| formula | symmetry | system | theory | E_f [eV per atom] |
|---|---|---|---|---|
| AlRbO2 | I-42d, No. 122 | - | r²SCAN | -2.78 |
| Co3Ni2O8 | C2/m, No. 12 | - | r²SCAN | -1.11 |
| 1T'-TaTe2 | - | no spin | r2SCAN+rVV10 | -0.43 |
| InTaSe2 | P-6m2 | - | r²SCAN | -0.71 |
| Pr2Ni3P4 | P-4m2 | - | r²SCAN | -1.08 |
| TlNa5F8 | Immm, No. 71 | - | r2SCAN+rVV10 | -2.67 |
| Ti3SbH | Pm-3m, No. 221 | - | r²SCAN | -0.52 |
| Sm3Ni6Sb5 | Pmmn | - | r²SCAN | -0.69 |